First-principles data

hexagonal AgAs$_2$AuBa$_2$ in P$\bar{6}$m2; hybrid DFT (HSE06); lowest optical-branch frequency at the BZ center (negative for an imaginary mode) 54.87 cm⁻¹
cubic HfInLiPt in F$\bar{4}$3m; PBEsol on HSE06 bands + spin-orbit coupling; μ$_n$ (directional avg., T = 300 K) 36.18 cm²/(V s); directionally averaged hole mobility at 300 K 86.94 cm²/(V s)
trigonal As$_2$CaZn$_2$ in P$\bar{3}$m1; DFT (r2SCAN); electron effective mass m* 0.20 m₀
monoclinic As$_2$OSe$_2$ in P2$_1$; rMGGAC; electron effective mass m* 0.25 m₀